Computed values

Ba₃Sb₂Se₇ in C2/c
functional: r2SCAN+rVV10
CBM effective mass: 1.50 m₀

Al₂GaRh₂NiTi₃ in Amm2
functional: r2SCAN
remark: metallic, and in good metals electrons carry most of the heat
ratio of bulk modulus to shear modulus: 2.07
compressional wave velocity: 6.45 km/s
transverse speed of sound: 3.50 km/s
average speed of sound: 3.90 km/s
Debye temperature θD: 476 K
minimum phonon thermal conductivity: 1.3 W/mK

C₈H₁₀N₈O₄Zn₂ in C2/c
functional: r2SCAN+rVV10
enthalpy of formation: -0.41 eV/atom

BaRh6Si4 in P-6m2
functional: r2SCAN
450 nm reflectance: 48 %
550 nm reflectance: 56 %
633 nm reflectance: 57 %
650 nm reflectance: 57 %